Calculated properties

According to EAM (force field), CoNi3 (R-3m) (+0.8% biaxial strain in the (0001) plane) has a lowest optical phonon at the zone centre (negative if imaginary) of 20.01 cm⁻¹.